We ran transition-state theory on r2SCAN+rVV10 on the reaction SnH2* → SnH* + H* (decomposition of an adsorbed fragment; the group's H moves to a surface Si atom that is two bonds from its site) bridging the two atoms of one dimer (Si and Si) on otherwise adsorbate-free Si(001)-(2×1) (2.36 nm² cell) (remark: this method missed its lab check on barriers; the path was followed in a higher electronic state) and found that its log10 of the rate coefficient for crossing the barrier, in s⁻¹, at 400 °C is 9.3, its log10 of the rate coefficient for crossing the barrier, in s⁻¹, at 600 °C is 10.1, its log10 of the rate coefficient for crossing the barrier, in s⁻¹, at 800 °C is 10.6 and its log10 of the rate coefficient for crossing the barrier, in s⁻¹, at 1000 °C is 11.0.